Calculated properties

- Ag4Hg2Ge2PS7 (space group C2, monoclinic), middle pair: r2SCAN shortest distance between the two P atoms 4.228 Å